DFT results

We ran r2SCAN+SOC on a Br-on-N substitution in rock-salt ThN (1 of 16 replaced) and found that its density of states within about 0.4 eV of the Fermi level is 0.420 states/eV per atom.

When Mo$_3$WN$_4$ (space group Cm) is calculated with r2SCAN+SOC, the density of states within about 0.4 eV of the Fermi level is 0.355 states/eV per atom.

We ran PBEsol+SOC on Sn$_3$AlWTi (space group Cc) and found that its density of states within about 0.4 eV of the Fermi level is 0.576 states/eV per atom.

We ran r2SCAN on EuGa4 (space group I4/mmm) (remark: doubtful) and found that its density of states within about 0.4 eV of the Fermi level is 0.499 states/eV per atom and its spin polarisation near the Fermi level is 58.39 %.